First-principles data

formula & symmetry & method & result \\
\hline
Sr3Pt4Sb4 & Immm & r²SCAN+rVV10 & mean Bader charge (Sr) 1.46 e; mean Bader charge (Pt) -1.14 e; mean Bader charge (Sb) 0.05 e \\
Rb2(O2)2Cl & P42/mnm & r²SCAN+rVV10 & energy of formation -1.0 eV per atom \\